Q: What does rev-vdW-DF2 give for the band of the scissor of NH2 bonded to Ru and Si (one mode per cell) at the reacting site after the step Ru(chd)(CO)3 → Ru(chd)(CO)2* + CO (chd = 1,3-cyclohexadiene) on β-Si3N4(0001) with 6.0 NH2 and 6.0 NH per nm² (1.5 nm² cell) (remark: such values missed their lab check in r2SCAN+rVV10; the product may have lower forms)?
A: The harmonic wavenumber is 1544 cm-1.

Q: What does r²SCAN give for the Sc-Be pair (ScGa–BeGa) in GaN (gallium(III) nitride) (charge 0, Cs symmetry, local vibrational mode: the highest of 5)?
A: The harmonic wavenumber is 803 cm-1 and the harmonic wavenumber (¹⁵N in place of ¹⁴N at an N 1.67 Å from the defect's Be) is 799 cm-1.

Task: estimate the GGA-PBEsol result for the band of the Si-O stretch of O bonded to Mo and Si (mixed with the symmetric Mo-O stretch of O bonded to Mo and Si; the higher in wavenumber of 2 such; one mode per cell) at the reacting site before the step O-H* + (O)2MoCl3* → (O)3MoCl2* + HCl (earlier: MoCl5 binds at O-H and loses Cl as HCl, then the grafted group loses Cl as HCl to another O-H) on amorphous SiO2 with 4.1 OH/nm² (1.5 nm² surface cell) (remark: such values missed their lab check in r2SCAN+rVV10; one small patch, and a learned potential made the glass).
Answer: harmonic wavenumber 939 cm-1

Q: What does rev-vdW-DF2 give for the band of the antisymmetric Si-C stretch of C bonded to four Si (mixed with the rock of SiH3 bonded to C; the higher in wavenumber of 2 such; 2 modes per cell) at the reacting site after the step Si2H6(g) → SiH3* + SiH3* (at the two atoms of one dimer (bare Si and bare C)) on (001) face of silicon (2×1 structure, rest of the surface covered with H) (2.4 nm² surface cell) (remark: the product may have lower forms)?
A: The harmonic wavenumber (intensity-weighted mean) is 693 cm-1.

Q: What does GGA-PBEsol give for the band of the Mo-C stretch of C bonded to Mo and O (mixed with the skeletal bend at C bonded to Mo and O; the lower in wavenumber of 2 such; one mode per cell) at the reacting site after the step Mo(CO)6 → Mo(CO)5* + CO on hydroxylated monoclinic HfO2(-111), with 2.3 terminal OH and 2.3 bridging OH per nm² (1.3 nm² cell) (remark: such values missed their lab check in r2SCAN+rVV10; the product may have lower forms)?
A: The harmonic wavenumber is 393 cm-1.

Task: estimate the GGA-PBEsol result for Si on Ge's site next to interstitial F in diamond-cubic Ge (space group Fd-3m) (at the measured lattice, charge -1, C3v symmetry, local vibrational mode: the 2nd highest of 2, 2-fold degenerate) (remark: the cell may be too small; may depend on the cell's size and k-points).
Answer: harmonic wavenumber 397 cm-1

Q: What does HSE06 at r2SCAN's lattice give for the Si-C pair (SiAl–CO) in sapphire (aluminium oxide) (charge +2, C1 symmetry, local vibrational mode: the only one, shared by the defect's C and Si) (remark: its lab check passed, but had no case like this)?
A: The harmonic wavenumber (80-site cell, one k-point) is 958 cm-1.

Task: estimate the GGA-PBEsol result for the band of the symmetric N-C stretch of CH3 bonded to N (one mode per cell) at the reacting site after the step SiMe3(NMe2) → SiMe3* + NMe2* on p(2×2)-O on Ru(0001) at a quarter monolayer in hcp hollows (1.0 nm² surface cell) (remark: such values missed their lab check in r2SCAN+rVV10; the product may have lower forms).
Answer: harmonic wavenumber 916 cm-1

Q: What does r²SCAN give for the Si-Si pair (SiY–SiY) in C-type yttrium(III) oxide (charge +2, C1 symmetry, local vibrational mode: the 4th highest of 8) (remark: its lab check passed, but had no case like this)?
A: The harmonic wavenumber is 776 cm-1 and the harmonic wavenumber (³⁰Si in place of ²⁸Si at both of the defect's Si) is 765 cm-1.

Q: What does RPBE at r2SCAN's lattice give for the Si-Hf pair (SiLa–HfLa) in hexagonal lanthanum(III) oxide (charge +2, at a 4-fold site of O, C1 but nearly Cs symmetry, local vibrational mode: the 2nd highest of 4 found about its light atoms) (remark: its lab check passed, but had no case like this)?
A: The harmonic wavenumber is 807 cm-1.

Q: What does RPBE at r2SCAN's lattice give for the O-C pair (O_i–C_i) in 4H-carborundum (space group P6_3mc) (4H polytype, charge -1, Cs symmetry, local vibrational mode: the 2nd highest of 5 found about its light atoms)?
A: The harmonic wavenumber is 1042 cm-1.

Task: estimate the rev-vdW-DF2 result for the band of the antisymmetric deformation of CH3 bonded to three Mo (the higher in wavenumber of 2 such; one mode per cell) at the reacting site after the step Pt(MeCp)Me3 → Pt(MeCp)Me2* + Me* on clean Mo(110) (1.1 nm² surface cell) (remark: such values missed their lab check in r2SCAN+rVV10; other bonds also changed, which the equation doesn't show; the product may have lower forms).
Answer: harmonic wavenumber 1344 cm-1